{"formula": "ordered Sc0.75Ga0.25N", "sg": "No. 166", "xc": "GGA-PBEsol", "energy of formation [eV per atom]": -1.6}
{"formula": "Ni6InAs", "sg": "P4/mmm", "case": "+2.4% biaxial strain in the (100) plane, other dimensions held", "xc": "GGA-PBEsol", "energy relative to the unstrained cell [meV/atom]": 15.81, "mean in-plane stress, positive in tension [GPa]": 8.902}